DFT results

[DFT-HSE06] h-boron nitride, H_i-Vac_N complex, at the measured lattice, charge +1, spin 1/2, about Cs symmetry, nucleus: B with 2 N at 1.39 to 1.40 Å, with the most spin, mean of 2 alike (remark: this charge is never the stable one; in a test radical the isotropic part was over 25% off the all-electron value): isotropic ¹¹B hyperfine coupling a = 149 MHz, axial ¹¹B hyperfine coupling b (A∥ = a + 2b) = 17.7 MHz